Simulation summary

Cu (Fm-3m), Ta-P pair (Ta on Cu's site and P on Cu's site), 108-site supercell, 4.46 Å apart, on lattice sites 4.37 Å apart, sharing 2 host neighbours; RPBE on rescaled r²SCAN geometries (remark: the same calculation in r2SCAN missed its lab check on indium's pairs in Cu and Ag); E_bind (> 0 attractive, < 0 repulsive): 0.054 eV
Mo (Im-3m, no. 229), Al-Cl complex formed by replacing two Mo atoms with one Al and one Cl, 2.85 Å pair in a 108-site cell, parent sites 3.15 Å apart, 4 host atoms common to both first shells; r²SCAN (remark: this method missed its lab check on indium's pairs in Cu and Ag; may not be converged with the k-mesh); E_bind (> 0 attractive, < 0 repulsive): -0.045 eV
Ru (P6_3/mmc, no. 194), C_i-H_i defect pair, supercell of 96 sites, d(C–H) = 4.26 Å, no host neighbors in common, CN(C–Ru) = 6, CN(H–Ru) = 6; PBEsol on rescaled r²SCAN geometries (remark: not checked against measurements); E_bind (> 0 attractive, < 0 repulsive): 0.012 eV